Simulation summary

La2Bi (#139) / DFT (PBEsol) / lowest zone-centre optic mode frequency (negative when imaginary): 47.43 1/cm
Cu2ZnSnSe3Te (#8), -1.2% (001) biaxial strain / DFT (PBEsol) / lowest zone-centre optic mode frequency (negative when imaginary): 52.99 1/cm